{"compound": "Y2GeSb", "space_group": "Cmcm, orthorhombic", "method": "r²SCAN+rVV10", "remark": "metallic, and in good metals electrons carry most of the heat", "Pugh's ratio B/G": 1.74, "speed of longitudinal sound waves [km s⁻¹]": 4.59, "S-wave velocity VS [km s⁻¹]": 2.62, "average speed of sound [km s⁻¹]": 2.91, "T_Debye [K]": 292, "glass limit of κ_lat [W m⁻¹ K⁻¹]": 0.62}
{"compound": "rubidium tetrafluoroferrate(III) (RbFeF4)", "space_group": "Pbcm, orthorhombic", "method": "HSE06", "max. abs. magnetic moment per Fe atom (within atomic spheres) [Bohr magnetons]": 4.05, "max. abs. magnetic moment per F atom (within atomic spheres) [Bohr magnetons]": 0.12}
{"compound": "ZnPbRb2F6", "space_group": "Fm-3m, cubic", "method": "r²SCAN", "E_hull [meV atom⁻¹]": 25, "cohesion energy [eV/atom]": 3.85, "theoretical density [g/cm3]": 5.32, "spin-orbit-corrected formation energy per atom [eV/atom]": -2.705}
{"compound": "Nb6Cr3O11", "space_group": "P-3m1, trigonal", "method": "HSE06", "max. abs. magnetic moment per Cr atom (within atomic spheres) [Bohr magnetons]": 3.01}
{"compound": "SnAg5Ba6", "space_group": "Immm, orthorhombic", "method": "r²SCAN", "optical dielectric constant (real part, 633 nm)": 0.91, "imaginary permittivity ε″ at 633 nm": 6.7}
{"compound": "CdTl2GeO4", "space_group": "Pmn21, orthorhombic", "method": "r²SCAN+rVV10 shifted to the HSE06 gap", "refractive index along the a axis at 589 nm": 2.54, "refractive index nb at 589 nm": 2.25, "real part of the refractive index for E ∥ c at 589 nm": 2.30}
{"compound": "ZnY2O4", "space_group": "C2/m, monoclinic", "method": "r²SCAN", "energy offset between the first and second valence bands [eV]": 0.21}
{"compound": "C16H16Cl2N4O6", "space_group": "P-1, triclinic", "method": "r²SCAN+rVV10", "mn* at 2° to the bc-plane normal [m_e]": 1.9, "electron effective mass at 13° from the normal to the ab plane [m_e]": 9.3, "me* at 11° from b [m_e]": 23}